DFT results

Crystal & Symmetry & System & Method & Remark & Binding energy E$_{b}$ for $\mathrm{Si_{Hf}}$ (q = -2) + $\mathrm{Ti_{Hf}}$ (q = -2) -> ($\mathrm{Si_{Hf}}$-$\mathrm{Ti_{Hf}}$) (q = -4) (positive means attraction) [eV] \\
\hline
HfO2 & Pca21 & Si on Hf's site next to Ti on Hf's site & PBE0 & Si_Hf–Ti_Hf(-4) may not be converged & -0.34 \\